{"compound": "GaAgGeSe₄", "space_group": "No. 82", "system": "-1.2% uniaxial deformation along [100]", "method": "DFT (PBEsol)", "remark": "without LO-TO splitting", "ω_max(Γ) [cm-1]": 274}
{"compound": "Au₄Rh₅", "space_group": "No. 139", "method": "PET-OMat-S (machine-learned potential)", "volume [Å3/atom]": 15.8}
{"compound": "GaZn₂CuTe₄", "space_group": "No. 121", "system": "(100)-plane biaxial strain: +1.6%", "method": "r2SCAN meta-GGA", "strain energy Es [meV per atom]": 3.110, "direction-averaged in-plane stress σip (positive for tension) [GPa]": 1.091}
{"compound": "SnMg₂GeS₆", "space_group": "No. 146", "method": "HSE06 hybrid DFT", "formation energy [eV/atom]": -0.76}
{"compound": "Pt₄HfSe₉Te", "space_group": "No. 156", "system": "(0001)-plane biaxial strain: +2.4%", "method": "rVV10", "lowest optical phonon frequency at Γ (imaginary shown as negative) [cm-1]": 17.71}
{"compound": "Al₃Ir₄Mo", "space_group": "No. 123", "method": "DFT (PBEsol)", "formation energy [eV/atom]": -0.60}
{"compound": "Zr₃MgAs", "space_group": "No. 221", "method": "MACE-MPA-0 (machine-learned potential)", "remark": "without LO-TO splitting", "ω_max(Γ) [cm-1]": 360}
{"compound": "TiCdCu₂S₂Se₂", "space_group": "No. 42", "method": "DFT-LDA", "volume [Å3/atom]": 20.5}
{"compound": "In₄B₂P₃As₃", "space_group": "No. 156", "system": "under 4 GPa", "method": "DFT (PBEsol)", "remark": "without LO-TO splitting", "ω_max(Γ) [cm-1]": 739}
{"compound": "RbCsSiH₆", "space_group": "No. 216", "method": "r2SCAN meta-GGA", "hole eff. mass (directional harmonic avg.) [mₑ]": 1.806, "maximum zone-centre vibrational frequency of the computational cell [cm-1]": 1805, "formation energy referenced to the Fm3̄m phases of Cs₂SiH₆ and Rb₂SiH₆ [meV per atom]": 5.494}
{"compound": "AsPO₂F₂", "space_group": "No. 1", "method": "rVV10", "volume [Å3/atom]": 15.6}
{"compound": "IrBaGe", "space_group": "No. 129", "system": "(001)-plane biaxial strain: -3%", "method": "HLE17", "mean density of states in a window of roughly ±0.2 eV centred on EF [states/eV per atom]": 0.767}
{"compound": "NbTlO₄", "space_group": "No. 13", "method": "DFT (PBEsol)", "bulk modulus B [GPa]": 143}
{"compound": "AgAuCa₂", "space_group": "No. 123", "method": "rev-vdW-DF2", "formation energy [eV/atom]": -0.57}
{"compound": "Zn₃S₂Te", "space_group": "No. 156", "system": "(0001)-plane biaxial strain: -1%", "method": "Stillinger-Weber (force field)", "strain energy Es [meV per atom]": 3.133, "direction-averaged in-plane stress σip (positive for tension) [GPa]": -2.222}
{"compound": "PtMgLiSb", "space_group": "No. 216", "method": "PET-MAD-S 1.6 (machine-learned potential)", "lowest optical phonon frequency at Γ (imaginary shown as negative) [cm-1]": 85.71}
{"compound": "Y3SiC", "space_group": "Pm-3m", "method": "DFT (PBEsol)", "Hill-averaged Poisson ratio": 0.200, "longitudinal sound velocity vl (polycrystalline) [km s⁻¹]": 6.195, "shear sound speed (polycrystalline) [km s⁻¹]": 3.794, "θD^el [K]": 449.2}
{"compound": "BaSiF", "space_group": "R-3m", "method": "r2SCAN meta-GGA", "formation energy [eV/atom]": -2.24}
{"compound": "Sr₃Li₃P₂Sb", "space_group": "No. 189", "method": "vdW-DF2", "bulk modulus B [GPa]": 37}
{"compound": "Ag₃Rb₂FrAs₂", "space_group": "No. 166", "method": "rev-vdW-DF2", "calculated band gap Eg [eV]": 1.22}
{"compound": "InSe", "space_group": "No. 166", "method": "rVV10", "lowest optical phonon frequency at Γ (imaginary shown as negative) [cm-1]": 38.04}
{"compound": "MgCs₂I₄", "space_group": "No. 139", "method": "PET-MAD-S 1.6 (machine-learned potential)", "elastic stiffness constant C44 [GPa]": 6.26, "Hill-averaged Poisson ratio": 0.240, "longitudinal sound velocity vl (polycrystalline) [km s⁻¹]": 2.400, "shear sound speed (polycrystalline) [km s⁻¹]": 1.404, "θD^el [K]": 128.7}
{"compound": "FeCuSb", "space_group": "No. 129", "method": "HISS", "volume [Å3/atom]": 16.6}
{"compound": "SiO2", "space_group": "C2", "system": "-1.6% biaxial strain in the (010) plane", "method": "r2SCAN meta-GGA", "strain energy Es [meV per atom]": 1.969, "direction-averaged in-plane stress σip (positive for tension) [GPa]": -1.316}